Calculated properties

According to DFT (r2SCAN), La1 Si1 (space group No. 63) has a ΔH_f of -0.81 eV per atom. Experimentally, La1 Si1 (Pnma) has a formation enthalpy of -130 kJ/mol (298 K).

According to r2SCAN+rVV10, Tl2InPaS4 (space group P2/m) has a ΔH_f of -1.00 eV per atom.

According to DFT (r2SCAN), Cd2 Hg1 (space group No. 139) has a ΔH_f of 0.00 eV per atom.

At the r2SCAN+rVV10 level, Br1 Cl1 H1 Rb1 (space group No. 8) shows a ΔH_f of -1.28 eV per atom.

At the DFT (r2SCAN) level, Co1 Ni3 Pt12 (space group No. 123) shows a ΔH_f of -0.10 eV per atom.

At the DFT (r2SCAN) level, Sr2PtAgIn4 (space group Amm2) shows a ΔH_f of -0.61 eV per atom.

According to r2SCAN+rVV10, CsPb3Br7 (space group C2/m) has a ΔH_f of -1.22 eV per atom.

At the DFT (r2SCAN) level, Al1 Ni15 Ti4 (space group No. 123) shows a ΔH_f of -0.46 eV per atom.

At the r2SCAN+rVV10 level, Al1 Bi1 Cl4 Te1 (space group No. 82) shows a ΔH_f of -1.36 eV per atom.

According to DFT (r2SCAN), LiBaNpO5 (space group C2/c) has a ΔH_f of -2.82 eV per atom.

At the DFT (r2SCAN) level, Cu1 O9 P3 (space group No. 19) shows a ΔH_f of -1.91 eV per atom.

According to DFT (r2SCAN), Mn4 Sc1 Zr1 (space group No. 216) has a ΔH_f of -0.12 eV per atom.

According to r2SCAN+U, Au3 Ni4 O12 Y1 (space group No. 204) has a ΔH_f of -1.12 eV per atom.

According to r2SCAN+U+rVV10, Cl1 Cu1 H3 O3 Zn1 (space group No. 11) has a ΔH_f of -1.18 eV per atom.

According to r2SCAN+rVV10, C8H40N4O16P4 (space group No. 14) has a ΔH_f of -0.88 eV per atom.

At the DFT (r2SCAN) level, Ni6 Ti1 Zn5 (space group No. 10) shows a ΔH_f of -0.30 eV per atom.